According to PBEsol+DMFT, InFe7CN (P4/nmm) has a largest lasting moment of a d shell in the paramagnet of 2.702 μB and a largest instantaneous moment of a d shell of 2.885 μB. According to PBEsol+DMFT, MnAu4Cd3 (I4/mmm) has a largest lasting moment of a d shell in the paramagnet of 3.753 μB and a largest instantaneous moment of a d shell of 3.840 μB. According to PBEsol+DMFT, CoIrZr2 (R-3m) has a largest lasting moment of a d shell in the paramagnet of 0.844 μB, a largest instantaneous moment of a d shell of 1.566 μB and a mass enhancement of the quasiparticles of 1.915. At the PBEsol+DMFT level, Fe2Se3 (R-3c) shows a largest lasting moment of a d shell in the paramagnet of 0.576 μB, a largest instantaneous moment of a d shell of 1.794 μB and a mass enhancement of the quasiparticles of 1.661. At the PBEsol+DMFT level, AgRhP2O8 (C2/m) (+2% biaxial strain in the (001) plane) shows a largest lasting moment of a d shell in the paramagnet of 0.041 μB and a largest instantaneous moment of a d shell of 1.078 μB. According to PBEsol+DMFT, InFeGd3 (Pm-3m) has a largest lasting moment of a d shell in the paramagnet of 0.227 μB, a largest instantaneous moment of a d shell of 1.660 μB and a mass enhancement of the quasiparticles of 1.108. At the PBEsol+DMFT level, nickel oxide (I4/m) (on the lattice of SnO) shows a largest lasting moment of a d shell in the paramagnet of 1.885 μB and a largest instantaneous moment of a d shell of 1.921 μB. At the PBEsol+DMFT level, Al4Mn3PdY2 (P-4m2) shows a largest lasting moment of a d shell in the paramagnet of 3.293 μB and a largest instantaneous moment of a d shell of 3.480 μB.